Q: What does r²SCAN+rVV10 give for CH₃ON₅ (#9)?
A: The formation energy is 0.0 eV per atom.

Task: estimate the r²SCAN result for Sc₄C₃ (#220).
Answer: formation energy -0.6 eV per atom